When F on O's site in Si2N2O [Cmc21] (net spin 1 μB at charge 0 and 0 μB at charge -1, in a metastable form at charge 0) is calculated with DFT (r2SCAN) (remark: one charge is never the lowest (negative U); it has rearranged away from the named sites; one vibration describes it poorly; such values missed their lab check), the Huang Rhys factor (charge 0, from the geometry of charge -1) is 76, the effective phonon energy (charge 0, along the 0/-1 configuration coordinate) is 21 meV, the Huang Rhys factor (charge -1, from the geometry of charge 0) is 77 and the effective phonon energy (charge -1, along the 0/-1 configuration coordinate) is 40 meV.
When an As atom occupying a Zr lattice site (AsZr) in m-zirconia (μ_tot(q = +1) = 0 μB, μ_tot(q = 0) = 1 μB) is calculated with DD-r2SCAN (remark: one charge is never the lowest (negative U); one vibration describes it poorly; such values missed their lab check), the Huang Rhys factor (charge +1, from the geometry of charge 0) is 47, the effective phonon energy (charge +1, along the +1/0 configuration coordinate) is 43 meV, the Huang Rhys factor (charge 0, from the geometry of charge +1) is 72 and the effective phonon energy (charge 0, along the +1/0 configuration coordinate) is 28 meV.
When the C-H pair (C_Si–H_i) in alpha-quartz silica (μ_tot(q = +1) = 0 μB, μ_tot(q = 0) = 1 μB, q = 0 in a metastable atomic configuration) is calculated with hybrid DFT (HSE06) (remark: one charge is never the lowest (negative U); one vibration describes it poorly; such values missed their lab check), the Huang Rhys factor (charge +1, from the geometry of charge 0) is 39, the effective phonon energy (charge +1, along the +1/0 configuration coordinate) is 67 meV, the Huang Rhys factor (charge 0, from the geometry of charge +1) is 27, the effective phonon energy (charge 0, along the +1/0 configuration coordinate) is 70 meV and the emission width at 0 K (hole capture at charge 0) is 0.81 eV.
When a Se vacancy (VSe) in sphalerite zinc selenide (μ_tot(q = +1) = 1 μB, μ_tot(q = 0) = 0 μB) is calculated with DD-r2SCAN (remark: one charge is never the lowest (negative U); one vibration describes it poorly; from an extrapolated curve; such values missed their lab check), the Huang Rhys factor (charge +1, from the geometry of charge 0) is 160.